DFT results

Compound; Space group; System; Theory; Remark; Result
iodine adatom layer on the NiAl(110) surface exposing both aluminum and nickel; -; surface cell area 0.94 nm²; rev-vdW-DF2; not checked against measurements; "integral formation energy per adsorbate at 1.1 nm⁻², referred to gaseous I2 -1.62 eV; integral formation energy per adsorbate at 2.1 nm⁻², referred to gaseous I2 -1.64 eV; integral formation energy per adsorbate at 3.2 nm⁻², referred to gaseous I2 -1.64 eV; integral formation energy per adsorbate at 4.3 nm⁻², referred to gaseous I2 -1.66 eV; integral formation energy per adsorbate at 5.3 nm⁻², referred to gaseous I2 -1.57 eV; integral formation energy per adsorbate at 6.4 nm⁻², referred to gaseous I2 -1.54 eV"
3C-silicon carbide; F-43m, no. 216; Be dopant on a C site (Be_C), charge state +4, Be relaxed off-center, resembling an interstitial–vacancy pair; HSE; from a small supercell, whose images affect the defect strongly; "7th shortest Be···Si contact distance among Si atoms adjacent to Be or to its initial position 4.03 Å; Be–Si bond-stretching force constant (7th closest Si atom among the neighbours of Be and of its original site) 1.1 eV/Å²"
H-terminated Si(110) (one H per surface Si atom); -; "etch step (*Si)(*SiH)SiF2 + HF(g) + HF(g) → (*SiH)SiF3 + *SiH + HF(g) (HF breaking the Si-Si back bond, with a second HF as the proton's relay; once the site has reacted with 1 HF), 1.25 nm² surface cell"; r2SCAN+rVV10; -; "ZPE(TS) − ZPE(adsorbed reactant) -0.12 eV; zero-point energy difference, transition state minus isolated reactants 0.03 eV; vibrational zero-point term in the energy of co-adsorption of both unreacted molecules 0.15 eV; ΔE_ZPE (separated reactants → separated products) 0.04 eV"
α-quartz silica; P3₂21, no. 154; F–F defect pair (Fᵢ–F_O), q = -1, S = 1/2, approximately C1 symmetry; DD-PBE0 on HSE06 geometries; this charge is never the stable one; "total fluorine spin population 0.16 electrons; total oxygen spin population 0.21 electrons; total silicon spin population 0.63 electrons"
gaseous IrCp(OH2); -; name: aqua(cyclopentadienyl)iridium; ωB97M-V//ωB97X-D3(BJ); a ground state's spin is unsure; spin multiplicity of the ground state 3
bare cubic TaN(100), distorted; -; "reaction BuPO3H2 → O2P(OH)Bu* + H* (by O-H scission, with the H going to the surface's N; BuPO3H2 = butylphosphonic acid), 1.54 nm² cell, gas at 10 Pa"; transition-state theory on optB88-vdW//r2SCAN+rVV10; "r2SCAN+rVV10 missed its lab check on sticking probabilities; a structure isn't fully relaxed; an upper limit; its electronic state is in doubt; no saddle was found; the ideal slab's distortion is peculiar to this cell"; log10 γ (γ = reaction probability per collision) at 250 °C 0.0
reaction Rh(cod)(Cp)* → Rh(cod)* + (Cp)* on Rh(211); -; cod: 1,5-cyclooctadiene; harmonic transition-state theory on r2SCAN+rVV10//rev-vdW-DF2; "the same calculation in rev-vdW-DF2 missed its lab check on barriers; the slab's lower magnetic state isn't used"; "log₁₀ of the forward rate constant kf (s⁻¹) at 200 °C 10.2; log₁₀ of the forward rate constant kf (s⁻¹) at 300 °C 10.7; log₁₀ of the forward rate constant kf (s⁻¹) at 400 °C 11.1; log₁₀(k_−1/s⁻¹), reverse step, per site with θ = 1 for each reacting adsorbate, T = 300 °C -4.2; log10 of the reactive sticking coefficient at 300 °C 0.0"
Cl-loss channel forming CClBrI⁻ in DEA to gaseous CCl₂BrI; -; -; PBE0-D3(BJ)//ωB97X-D3(BJ); not checked against measurements; 0 K thermochemical threshold energy 0.64 eV
fcc Cu(111) / 4 atomic planes of fcc Ir(111) / fcc Cu(111) junction; -; bottom layer first, near-coincidence cell with 13, 12 and 13 surface unit cells, strain no more than 2.1%, twist angles between neighbouring crystals' close-packed directions θ1 = 16°, θ2 = 16°, parallel lead orientations (no twin); r²SCAN; "this method missed its lab check; an idealized interface"; adhesion energy per unit area between the Ir and the upper Cu 3.33 J/m2
HfO₂ (amorphous); -; reaction Hf-O + CH3OH → Hf-OCH3 + H-O of one molecule with one Hf-O bond, at the transition state for one representative 2.2 Å Hf–O bond, attacked Hf coordinated by 8 O, leaving O by 3 Hf at 103° and 144° to that bond; r2SCAN+rVV10; "a learned potential made the glass; other bonds change too; the attacked bond doesn't fully break"; "imaginary-mode wavenumber with the rest of the host held rigid 435 cm⁻¹; d(Hf–O) between the attacked and leaving atoms 2.32 Å; internuclear distance r between the attacked hafnium and the oxygen of the attacking molecule 2.32 Å; separation of the migrating hydrogen from the molecule-derived oxygen 1.08 Å; internuclear distance r from the migrating H to the leaving-group O 1.43 Å"
N on O's site in amorphous In-Zn oxide (In:Zn = 1:5); -; at an O site originally bonded to Zn at 2.00 Å, Zn at 2.11 Å, In at 2.15 Å, In at 2.21 Å, Fermi level at the conduction band minimum, against ½N2 and ½O2; r²SCAN; "a learned potential made the glass; not checked against measurements, and a related check on crystals missed; one site in one model"; "formation energy of the defect in the +1 charge state 4.88 eV; formation energy of the defect in the -1 charge state 4.45 eV"
clean W(110); -; ordered monolayer of the sulfonic acid C12H26O3S (R-SO3H → RSO3* + ½ H2, R = dodecyl), molecules packed at 4.72 per nm², 1 to a cell; optB88-vdW on rev-vdW-DF2 geometries; "this kind of calculation missed its lab check; such changes were mostly too negative; noisy by about 0.05 eV"; work function change upon coating -3.43 eV
amorphous In-Ga oxide (In:Ga = 1:1); -; "O atom (bonded to 3 In and 1 Ga; 3.57 Å from the defect) at an O vacancy holding one H (charge -1; as H on metal; the missing O was bonded to 1 In and 2 Ga; nearest metals Ga at 1.9 Å, Ga at 2.0 Å, In at 2.2 Å, In at 3.1 Å and Ga at 3.2 Å)"; LAK on r2SCAN geometries; "such values missed their lab check; a learned potential made the glass; it may ionize in a larger cell; metals trap two of the electrons, and in HSE06 such forms are almost never as stable as charge +1"; ¹⁷O C_Q 2.43 MHz
otherwise clean Ge(001)-2×1; -; reaction Cl* + H* → HCl(g) (recombinative desorption) at neighbouring atoms of two dimers in one row (Ge-Cl and Sn-H), 2.56 nm² cell; r2SCAN+rVV10; -; "TS distance between the Cl and H atoms that become bonded 1.57 Å; R(Sn-H) in the transition-state geometry, bond broken 2.04 Å; R(Ge-Cl) in the transition-state geometry, bond broken 2.47 Å; lower bound on the imaginary mode frequency at the first-order saddle point 539 cm⁻¹"
gas-phase reaction SiF3(NHtBu) → SiF3(NH2) + Me2C=CH2; -; -; r2SCAN-D4//PBE0-D3(BJ); not checked against measurements; ΔH_rxn at 298 K 65.3 kJ/mol
zinc-blende AlAs; F-43m; Sb on Al's site; r2SCAN with HSE06 band edges; -; "(2+/+) CTL above the VBM 0.89 eV; (2+/+) CTL below the CBM 1.20 eV; (+/0) CTL above the VBM 1.41 eV; (+/0) CTL below the CBM 0.68 eV"